Task: estimate the hybrid DFT (HSE06) result for Cu<sub>4</sub>Cd<sub>2</sub>SiGeS<sub>8</sub> [Pm].
Answer: heat of formation -0.61 eV per atom

Q: What does MACE-MPA-0 (machine-learned potential) give for Ga2In2AlN5 [R-3m]?
A: The heat of formation is -0.09 eV per atom.

Q: What does MACE-MPA-0 (machine-learned potential) give for YRhAl<sub>5</sub> intermetallic [P4/mmm]?
A: The heat of formation is -0.62 eV per atom.

Task: estimate the PBEsol+D3(BJ) result for As<sub>4</sub>O<sub>2</sub>Se<sub>3</sub>S [P1] (remark: doubtful: this method may have relaxed the cell to another structure than the given one).
Answer: heat of formation -0.44 eV per atom

Task: estimate the DFT (PBEsol) result for Y<sub>2</sub>ScInO (yttrium scandium indium oxide) [P4/mmm].
Answer: heat of formation -1.54 eV per atom

Task: estimate the AM05 result for Cu<sub>3</sub>Al intermetallic [I4/mmm] (remark: doubtful: it includes the strain energy of another functional's geometry).
Answer: heat of formation -0.19 eV per atom
In experiments on Cu3Al (phase not stated), the formation enthalpy is -16.8 kcal/mol (298 K).

Task: estimate the PET-OMat-S (machine-learned potential) result for ReNi<sub>5</sub> intermetallic [P-62m].
Answer: heat of formation -0.02 eV per atom

Task: estimate the SevenNet-0 (machine-learned potential) result for Al<sub>3</sub>GaS<sub>4</sub>Te<sub>2</sub> [Cm].
Answer: heat of formation -0.76 eV per atom